| Crystal | Case | Theory | Remark | Initial-state O 1s core-level shift (CLS) from the mean O binding energy in the defect-free film [eV] | Initial-state ΔBE(O 1s) vs. the same atom without the defect [eV] |
|---|---|---|---|---|---|
| amorphous InGaZnO4 of low density (4.75 g/cm³) | O atom (bonded to 1 In, 1 Ga and 2 Zn; 3.30 Å from the defect) at an O vacancy (charge 0; the missing O was bonded to 1 In, 2 Ga and 1 Zn; nearest metals Ga at 1.6 Å, In at 2.1 Å, Ga at 2.2 Å, Zn at 2.5 Å and Ga at 2.9 Å) | r²SCAN | not checked against measurements; a learned potential made the glass; with the core hole its sign may differ | 0.48 | -0.01 |